{"formula": "Ni₃Si (111)/BaMg₂Sb₂ (0001) stack", "xc": "r²SCAN+rVV10", "remark": "this method failed a lab check: work of separation", "interfacial work of separation [J/m2]": 2.02}